[DFT-PBEsol] half-Heusler YNiSb: modulus of rigidity (Hill average) = 62.77 GPa, Young's modulus E in the Hill approximation = 156.3 GPa, c11 = 210.2 GPa, c12 = 48.01 GPa, c44 = 52.83 GPa
[r2SCAN-L] PtB (I4/mmm), shear strain of +5.4% between the [110] and [001] directions: calculated band gap = 0.00 eV
[DFT (LDA)] Hg3Zn4Te7 (R3m), R3m order with 29% unlike pairs (remark: doubtful: it includes the strain energy of another functional's geometry): enthalpy of formation = -0.16 eV atom⁻¹
[SG4] VTe3 (Cmcm): calculated band gap = 0.00 eV
[PET-OMat-S (machine-learned potential)] InGaSc5Sb7 (R3m) (remark: without LO-TO splitting): ω_max(Γ) = 235 1/cm
[DFT (r2SCAN)] Pd₄Zn₅ (I4/mmm): enthalpy of formation = -0.41 eV atom⁻¹
[MACE-MPA-0 (machine-learned potential)] In2GaAlSb4 (Amm2), +1% biaxial strain in the (001) plane, other dimensions held: wavenumber of the lowest-lying optical phonon at the Brillouin zone centre (negative if imaginary) = 37.29 1/cm
[DFT-PBEsol] Ni₂P (I4/mcm): electronic density of states near the Fermi level (within about 0.4 eV) = 0.598 states/eV per atom
[hybrid DFT (HSE06)] Ta₇Ni (I4/mmm): electronic density of states near the Fermi level (within about 0.2 eV) = 0.592 states/eV per atom
[DFT (r2SCAN)] MnNi₅Ga₆ (Immm) (remark: not the ground state; doubtful: it relaxed to a cell whose proportions differ from the given one's by over 8%): volume per atom = 12.3 Å^3/atom
[DFT (r2SCAN)] Sc₂CoAs (Amm2), (010)-plane biaxial strain: +2.4%: volume per atom = 17.7 Å^3/atom
[hybrid DFT (HSE06)] Li₂TlICl₂ (I-42m): volume per atom = 27.4 Å^3/atom
[DFT (LDA)] Mg₆Ir₂Ag (P-3m1) (remark: doubtful: it includes the strain energy of another functional's geometry): enthalpy of formation = -0.25 eV atom⁻¹
[DFT-PBEsol] ferroelectric LiNbO₃ (R3c), shear strain of +2.25% between the [0001] and [11-20] directions: E_strain = 0.994 meV/atom, tangential stress = 1.353 GPa
[DFT (r2SCAN)] ordered Sc₀.₆In₀.₂Al₀.₂N (R3m): enthalpy of formation = -1.54 eV atom⁻¹
[DFT (r2SCAN)] Sc₄Zr₂Al₂SiC (I4/mmm), [100] axis strained uniaxially by -3.6%: cell length c = 9.554 Å, D_calc = 3.669 g/cm3, average distance from each atom to its closest neighbor = 2.434 Å, minimum first-shell distance around Sc = 2.191 Å, longest Sc–neighbour distance in the first coordination sphere = 2.463 Å, average Poisson strain = 1.009 %
[MACE-MPA-0 (machine-learned potential)] RbCrSnSe₄ (P1), ordered, space group P1, 56% unlike pairs: energy relative to the Pm ordering = -10.79 meV/atom
[rSCAN] Al₅N₃As₂ (I4/mmm): electronic density of states near the Fermi level (within about 0.2 eV) = 0.120 states/eV per atom
[DFT (LDA)] ordered PdGeTe₀.₅Se₀.₅ (P2₁): electronic density of states near the Fermi level (within about 0.4 eV) = 0.319 states/eV per atom
[DFT (LDA)] Cr₃Pd (Pm-3n) (remark: doubtful): electronic density of states near the Fermi level (within about 0.2 eV) = 1.400 states/eV per atom
[PET-OMat-S+D3(BJ) (machine-learned potential)] GaAl4As2Sb3 (I-4m2): volume per atom = 26.5 Å^3/atom
[DFT-PBEsol] GeSe2 (I-42d), +2.4% biaxial strain in the (001) plane, other dimensions held: harmonic mean of the directional hole effective masses = 0.424 m₀, E_strain = 2.109 meV/atom, mean in-plane stress (negative in compression) = 0.726 GPa
[PET-OMat-S (machine-learned potential)] Pt₃PdFe₄ (P4mm) (remark: without LO-TO splitting): ω_max(Γ) = 253 1/cm
[DFT-PBEsol] Ta₂S₅ (C2/c) (remark: doubtful): electron effective mass = 0.24 m₀
[MACE-MPA-0 (machine-learned potential)] MoMnCoZn (F-43m): wavenumber of the lowest-lying optical phonon at the Brillouin zone centre (negative if imaginary) = 152.2 1/cm
[rev-vdW-DF2] Se (C2/c), under an applied pressure of 8 GPa: lattice parameter a = 12.78 Å, lattice parameter b = 10.68 Å, cell length c = 7.407 Å, D_calc = 6.012 g/cm3, average distance from each atom to its closest neighbor = 2.418 Å, minimum first-shell distance around Se = 2.359 Å [observed: Se (phase not stated) at ambient pressure: density = 4.79 g/cm³ (at STP)]
[HSE03] BaSrPbF₆ (Imm2): calculated minimum vertical band gap = 6.513 eV
[DFT-PBEsol] ordered Zr₀.₅Ti₀.₅PdSi (R3m): modulus of rigidity (Hill average) = 61.31 GPa, Young's modulus E in the Hill approximation = 162.6 GPa, c11 = 250.5 GPa, c12 = 112.7 GPa, c13 = 103.2 GPa
[PBEsol+DMFT] TaCo (P4/nmm): largest screened d-shell local moment in the paramagnetic phase = 0.335 μ_B, largest unscreened (instantaneous) d-shell local moment = 1.458 μ_B, quasiparticle mass renormalization = 1.450
[vdW-DF-cx] TaMo₄S₆Se₄ (P3m1): electronic density of states near the Fermi level (within about 0.4 eV) = 0.500 states/eV per atom
[DFT-PBEsol] AlYAg2 (Fm-3m): enthalpy of formation = -0.37 eV atom⁻¹
[DFT (r2SCAN)] Gd2CN2O2 (P-3m1), +1.5% biaxial strain in the (0001) plane, other dimensions held (remark: doubtful): electron effective mass = 3.78 m₀